DFT results

amorphous SiO2 with 4.1 OH per nm², reaction O-H* + Ru(dmpd)2 → O-Ru(dmpd)* + Hdmpd (Ru(dmpd)2 = bis(2,4-dimethylpentadienyl)ruthenium) at a full inhibitor layer of (dimethylamino)trimethylsilane (bound by SiMe3(NMe2) + H* → SiC3H9* + C2H7N; 2.8 per nm²), less one molecule per cell,, 1.45 nm² cell by r2SCAN+rVV10 (remark: one patch of a glass that a learned potential made; the slab has a lower form) → H–C distance between the reacting atoms in the transition state 1.11 angstrom, Ru–O distance between the reacting atoms in the transition state 3.05 angstrom, O–H distance between the reacting atoms in the transition state 1.95 angstrom, transition-state Ru···C separation, minimum of 5 reacting pairs 2.18 angstrom, longest of the 5 reacting Ru–C distances at the transition state 2.84 angstrom